Simulation summary

Q: What does PBE give for Zn substituting for Al in CsAlO2 [Fd-3m] (1 in 8)?
A: The a-axis lattice constant is 8.259 Å, the mean distance between the dopant and its 4 nearest neighbours is 1.953 Å and the relative variation of the volume per atom is 1.927 %.

Task: estimate the PBE result for the (0001) surface of hexagonal Mn3Pt [P63/mmc] (7.9 Å film) (remark: doubtful: it includes the strain energy of another functional's geometry).
Answer: specific surface energy 2.61 J/m^2